When Hf diffusion along the coincidence interface of Cu(111) with bcc Ta(110) (commensurate 14:10 supercell, rotated 10.2°, with Ta strained 3.1%/-2.7%) is calculated with DFT-PBEsol (remark: the same calculation in r2SCAN missed its lab check; an idealized interface), the diffusion barrier of the Hf_CuV_Cu pair along [-101] is 1.77 eV and the diffusion barrier of the Hf_CuV_Cu pair along [1-21] is 1.77 eV. We ran DFT-PBEsol on Hf diffusion along the coincidence interface of Cu(111) with Ta-terminated WC-type TaN(0001) (matched at 4:3 surface cells, rotated by 30°, TaN strained by -0.6% and -0.6%) (remark: the same calculation in r2SCAN missed its lab check; an idealized interface; may depend on the cell's width) and found that its diffusion barrier of the Hf_CuV_Cu pair along [-101] is 0.95 eV, its diffusion barrier of the Hf_CuV_Cu pair along [1-21] is 0.95 eV, its Hf interstitial/interstitialcy migration energy, [-101] direction is 1.62 eV and its Hf interstitial/interstitialcy migration energy, [1-21] direction is 1.62 eV.